First-principles data

According to PBEsol, a two-dimensional (2D) nanosheet of Hf$_3$Se$_2$S$_4$ (remark: doubtful: the cell and its end members may not have kept one structure) has an E$_{mix}$ (reference: HfSe$_2$ and HfS$_2$ sheets of the same type) of -0.382 meV atom⁻¹.
According to PET-MAD-S 1.6 (machine-learned potential), a two-dimensional (2D) nanosheet of Hf$_3$Se$_5$S (remark: doubtful: the cell and its end members may not have kept one structure) has an E$_{mix}$ (reference: HfSe$_2$ and HfS$_2$ sheets of the same type) of 1.755 meV atom⁻¹.